{"compound": "strontium silver germanide SrAg₄Ge₂", "space_group": "#65", "system": "(1 0 0) facet, film thickness 4.4 Å", "method": "HISS", "remark": "doubtful: it includes the strain energy of another functional's geometry", "specific surface energy [J/m^2]": 0.89}
{"compound": "Co2AgAl3", "space_group": "P4/mmm", "system": "(110) surface, 10.0 Å film", "method": "HSE06", "remark": "doubtful: it includes the strain energy of another functional's geometry", "specific surface energy [J/m^2]": 1.86}